First-principles data

At the optB88-vdW level, fluorite-type PtSn₂ (#225) (+1.5% (111) biaxial strain, out-of-plane dimension fixed) shows a DOS near EF (about ±0.2 eV) of 0.394 states/eV per atom, a mean Fermi velocity ⟨vF⟩ of 8.731 10⁵ m/s, a strain energy of 6.280 meV/atom and a half-trace of the in-plane stress tensor (compression negative) of 2.737 GPa.
At the hybrid DFT (HSE06) level, BeMg₂SeTe₂ (#44) (ε_biax = +1.2% in the (010) plane) shows a lattice constant a of 4.216 Å, a unit-cell edge length b of 12.79 Å, a lattice parameter c of 6.128 Å, a volumetric mass density of 3.936 g/cm³, an average nearest-neighbor distance of 2.480 Å and a shortest bond length from Te to its first coordination sphere of 2.440 Å.
At the r2SCAN+D3(BJ) level, C10H6Se2 (P-1) (+1% biaxial strain in the (001) plane) shows a computed E_gap of 2.39 eV.
At the hybrid DFT (HSE06) level, RePd₅ (#65) (ε_biax = +1.2% in the (001) plane) shows a cell volume per atom of 14.8 Å³ per atom.
At the DFT (PBEsol) level, YZrGe (#129) shows a DOS near EF (about ±0.2 eV) of 0.899 states/eV per atom, a G_VRH of 45.89 GPa, an isotropic Young's modulus in the Voigt–Reuss–Hill (VRH) scheme of 117.4 GPa, a stiffness matrix element C11 of 131.2 GPa, a stiffness matrix element C12 of 77.30 GPa and a stiffness matrix element C13 of 49.30 GPa.
According to AM05, TiGa2 (Cmmm) (+2.4% uniaxial strain along [010]) has a DOS near EF (about ±0.2 eV) of 0.438 states/eV per atom.
At the hybrid DFT (HSE06) level, Ba₃RuFe₂S₉ (#164) (remark: doubtful) shows a heat of formation of -1.00 eV per atom.
At the DFT (LDA) level, Mn2Fe5Pt (P4mm) shows a net spin moment of 1.78 μB/atom.
At the PET-MAD-S 1.6+D3(BJ) (machine-learned potential) level, GeSn₂S₄Se₂ (#12) shows a bulk modulus K of 38 GPa.
At the DFT (LDA) level, BaMoF6 (R-3) (remark: doubtful: it includes the strain energy of another functional's geometry) shows a heat of formation of -3.14 eV per atom.
At the DFT (r2SCAN) level, A15 V₃Au (+1% [001] uniaxial strain) shows a DOS near EF (about ±0.2 eV) of 1.601 states/eV per atom, a strain energy of 1.384 meV/atom and a σ_uniaxial (tensile > 0) of 3.279 GPa.
According to DFT (PBEsol), In₂ZrI₆ (#148) (remark: doubtful) has a harmonic mean of the directional hole effective masses of 0.720 m_0.